Ta<sub>2</sub>IrAl<sub>5</sub> (C2/m), +1.2% [010] uniaxial strain; DFT-PBEsol; density of states within about 0.2 eV of the Fermi level 0.538 states/eV per atom; energy relative to the unstrained cell 1.490 meV/atom; uniaxial stress, positive in tension 2.481 GPa
MgZnSn2Sb4 (I-4); PET-OMAD-S (machine-learned potential); volume 32.6 Å³ per atom